Computed values

decomposition of surface-bound CH3CH2I to surface-bound CH3CHI and H on Mo(110) with 5.3 coadsorbed I atoms per nm², 1.12 nm² surface supercell; RPBE//rev-vdW-DF2 (remark: the layer rearranges into a higher form than its reference, and a lower one may exist; the barrier may be too high, as the path starts above the reactants' lowest state); reverse reaction barrier with respect to separately adsorbed products: 0.71 eV
elementary step Al(CH3)2Cl* → Al(CH3)2* + Cl* on NiAl(110) (Al/Ni termination, CH3 precoverage 7.5 nm⁻²), 0.94 nm² surface supercell; r²SCAN+rVV10//rev-vdW-DF2 (remark: the same calculation in rev-vdW-DF2 missed its lab check on clean surfaces' barriers; the layer rearranges into a higher form than its reference, and a lower one may exist; an adsorbed state may be short-lived; the layer has a lower arrangement that the search missed; the barrier may be far too high, as the path may not begin at the reactant's lowest pose); reverse reaction barrier with respect to separately adsorbed products: 0.83 eV
the reaction AlH(CH3)2* → Al(CH3)2* + H* on Al-terminated Al3Ti(110) precovered with 15.0 F per nm², 1.4 nm² cell; optB88-vdW//rev-vdW-DF2 (remark: the same calculation in rev-vdW-DF2 missed its lab check on clean surfaces' barriers; the surface itself rearranges; the layer has a lower arrangement that the search missed; the saddle has no imaginary mode on a rigid slab; may include a further rebuilding of the surface); reverse reaction barrier with respect to separately adsorbed products: 1.43 eV
elementary step HCHO* → CH2* + O* on Ir(111) precovered with 1.9 cyclopentadienyl groups per nm², 1.61 nm² surface supercell; r²SCAN+rVV10//rev-vdW-DF2 (remark: the same calculation in rev-vdW-DF2 missed its lab check on clean surfaces' barriers; an adsorbed state may be short-lived; the layer has a lower arrangement that the search missed); reverse reaction barrier with respect to separately adsorbed products: 1.28 eV
Si3H8* → SiH3SiHSiH3* + H* step on a CoSi(100) slab with Co/Si termination and 3.2 Me-amd per nm² already adsorbed, 1.56 nm² cell, Me-amd: N,N'-dimethylacetamidinate; r²SCAN+rVV10//rev-vdW-DF2 (remark: the same calculation in rev-vdW-DF2 missed its lab check on clean surfaces' barriers; the layer rearranges into a lower form than its reference; the layer has a lower arrangement that the search missed; the barrier may be far too high, as the path may not begin at the reactant's lowest pose; the slab's lower magnetic state isn't used); reverse reaction barrier with respect to separately adsorbed products: 0.39 eV
the reaction MoO2Br2* + Si* → MoO2Br* + SiBr* on Si-terminated Mo3Si(110) precovered with 17.7 Si per nm², 1.35 nm² cell; r²SCAN+rVV10//rev-vdW-DF2 (remark: the same calculation in rev-vdW-DF2 missed its lab check on clean surfaces' barriers; the surface itself rearranges; the layer rearranges into a higher form than its reference, and a lower one may exist; the search may have missed a lower arrangement of the layer; a lower path, on which other bonds change too, may exist); reverse reaction barrier with respect to separately adsorbed products: 1.16 eV; transition-state destabilization relative to the clean surface, both energies referenced to the gas (positive = less stable): 0.83 eV
the reaction H2O2* → 2 OH* on Rh(111) precovered with 3.0 CH2CHCH2 per nm², 1.01 nm² cell; RPBE//rev-vdW-DF2; reverse reaction barrier with respect to separately adsorbed products: 2.27 eV
cleavage of Si2H6* into SiH3SiH2* + H* on a NbSi2(10-12) slab terminated by Si and pre-covered by 7.8 CH3 per nm², 1.53 nm² surface supercell; rev-vdW-DF2 (remark: this method missed its lab check on clean surfaces' barriers; the surface itself rearranges; the layer rearranges into a higher form than its reference, and a lower one may exist; may include a further rebuilding of the surface; only an estimate, as no saddle converged); reverse reaction barrier with respect to separately adsorbed products: 0.95 eV
reaction Si2H6* → SiH3SiH2* + H* on Si-terminated PtSi(011) (axes b < a < c) precovered with 15.8 Si per nm², 1.58 nm² surface supercell; r²SCAN+rVV10//rev-vdW-DF2 (remark: the same calculation in rev-vdW-DF2 missed its lab check on clean surfaces' barriers; the surface itself rearranges; the layer rearranges into a lower form than its reference; an adsorbed state may be short-lived; the search may have missed a lower arrangement of the layer); reverse reaction barrier with respect to separately adsorbed products: 1.95 eV
fragmentation of adsorbed SiH2Cl2 into adsorbed SiHCl2 and one hydrogen adatom on the Si-terminated (111) face of C54 TiSi2 precovered with iodine at an areal density of 5.9 atoms/nm², 1.36 nm² surface supercell; r²SCAN+rVV10//rev-vdW-DF2 (remark: the same calculation in rev-vdW-DF2 missed its lab check on clean surfaces' barriers; the surface itself rearranges; an adsorbed state may be short-lived; the layer has a lower arrangement that the search missed; counts from the reactant's rearranged layer; the top may be too high, as its layer is in a higher form than the reactant's); reverse reaction barrier with respect to separately adsorbed products: 0.79 eV